formula & space group & system & theory & remark & specific surface energy [J/m2] \\
\hline
(100)-oriented Mg$_{3}$K$_{6}$As$_{4}$S$_{14}$ surface & I2$_{1}$3 & - & r2SCAN meta-GGA & may be polar & 0.36 \\
(13$\bar{1}$)-oriented In$_{8}$Ba$_{8}$O$_{19}$ surface & Cm & - & r2SCAN meta-GGA & may be polar & 0.99 \\
(021)-oriented WV surface & Cmmm & - & DFT (PBEsol) & - & 3.54 \\
(110)-oriented Te$_{3}$Se$_{3}$ surface & Cm & - & r²SCAN+rVV10 & perhaps lowered by a distortion & 0.02 \\
LuHf7NiRh4Ir3Bi8 & R3m & (10-14) surface, no spin & r²SCAN+rVV10 & may be polar & 1.69 \\
(01$\bar{1}$5)-oriented Re$_{2}$TaTi surface & R$\bar{3}$m & - & DFT (PBEsol) & - & 3.52 \\
(201)-oriented NO$_{2}$F surface & Cmcm & - & r²SCAN+rVV10 & - & 0.11 \\
SrLaCeN3 & P3m1 & (11-20) surface & r2SCAN meta-GGA & - & 1.20 \\
Mg4CdSe5 & P3m1 & (11-21) surface & r²SCAN+rVV10 & may be polar & 0.63 \\
(01$\bar{1}$4)-oriented Bi$_{2}$La$_{3}$Ca$_{3}$Te$_{4}$ surface & P$\bar{3}$m1 & - & r²SCAN+rVV10 & - & 0.54 \\
RbAgHgTe2 & Pnma & (210) surface & r²SCAN+rVV10 & perhaps lowered by a distortion & 0.38 \\
(01$\bar{1}$2)-oriented 3R-ScCuO$_{2}$ surface & - & - & r2SCAN meta-GGA & - & 0.86 \\
(100)-oriented Bi$_{2}$Br$_{5}$Cl surface & Pm & - & r²SCAN+rVV10 & - & 0.20 \\
(110)-oriented Ga$_{4}$Hg$_{2}$GeSiP$_{8}$ surface & P$\bar{4}$2m & - & r2SCAN meta-GGA & - & 0.79 \\
(02$\bar{2}$1)-oriented Cu$_{2}$S surface & P$\bar{3}$m1 & - & r²SCAN+rVV10 & - & 0.03 \\
(116)-oriented Ga$_{2}$Au$_{2}$Ba surface & I4/mmm & - & r²SCAN+rVV10 & - & 0.95 \\